When Ru$_2$Co$_{11}$NiZn$_2$ (space group I4/mmm, #139) (+1% equibiaxial strain in (001)) is calculated with PET-OMat-S (machine-learned potential), the average volume per atom is 11.5 Å^3/atom.
When Mg2Zn4Se5S (space group P1) is calculated with PET-OMat-S (machine-learned potential), the average volume per atom is 24.1 Å^3/atom.
When Cd$_5$PbS$_3$Se$_3$ (space group P3m1, #156) is calculated with SevenNet-l3i5 (machine-learned potential), the lowest ω$_{opt}$(Γ) (< 0 if imaginary) is 10.71 1/cm.
We ran DFT-PBEsol on BaAl$_2$ZrO$_6$ (space group R$\bar{3}$, #148) and found that its conduction-band effective mass is 0.61 m_0.
We ran SevenNet-0 (machine-learned potential) on Sc$_3$VIr$_4$ (space group R$\bar{3}$m, #166) and found that its polycrystalline shear modulus in the Voigt-Reuss-Hill approximation is 26.42 GPa, its Hill-averaged Young's modulus is 75.49 GPa, its elastic stiffness c11 is 220.8 GPa, its elastic stiffness c12 is 157.5 GPa, its elastic stiffness c13 is 146.8 GPa and its elastic stiffness c33 is 247.4 GPa.
When Pd$_9$AgBi$_2$ (space group P4/mmm, #123) (P = 2 GPa) is calculated with r2SCAN-L, the near-Fermi-level density of states (DOS, window half-width ≈ 0.4 eV) is 0.630 states/eV per atom.
When TaNiP (space group Pnma) is calculated with DFT-r2SCAN, the average volume per atom is 12.8 Å^3/atom.
We ran DFT-HSE06 on Ni6Al5Si (space group Cmmm) and found that its average volume per atom is 11.6 Å^3/atom.
We ran DFT-HSE06 on Cu$_2$ZnO$_4$ (space group I4$_1$/a, #88) and found that its calculated minimum direct band gap is 1.934 eV.
We ran DFT-r2SCAN on Fe5RhPt2 (space group I4/mmm) (-1% biaxial strain in the (001) plane) and found that its near-Fermi-level density of states (DOS, window half-width ≈ 0.2 eV) is 0.806 states/eV per atom, its spin polarisation near the Fermi level is -57.25 % and its largest on-site spin moment is 3.035 Bohr magnetons.
When B$_4$P$_3$Bi (space group Amm2, #38) is calculated with DFT-r2SCAN, the E$_f$ is 0.02 eV/atom.
We ran PBEsol+SOC on EuCu$_4$P$_3$ (space group P4/mmm, #123) and found that its magnetization M is 0.82 μB/atom.
We ran rev-vdW-DF2 on Nb2Pd (space group Fmmm) and found that its B$_0$ is 192 GPa.
We ran r2SCAN+rVV10 on Ba2Au3In4Ga (space group P-4m2) (-1.5% biaxial strain in the (100) plane) and found that its near-Fermi-level density of states (DOS, window half-width ≈ 0.2 eV) is 0.498 states/eV per atom.
When KNaZn3O4 (space group Cm) (+2.25% biaxial strain in the (001) plane, other dimensions held) is calculated with DFT-r2SCAN, the average nearest-neighbor distance is 2.075 angstrom, the minimum distance from Zn to its nearest neighbors is 1.924 angstrom and the longest Zn–neighbour distance in the first coordination sphere is 2.048 angstrom.
We ran DFT-PBEsol on Ti$_2$VNi$_3$ (space group R$\bar{3}$m, #166) (uniaxial strain ∥ [1$\bar{1}$00]: +2%) and found that its average volume per atom is 12.8 Å^3/atom.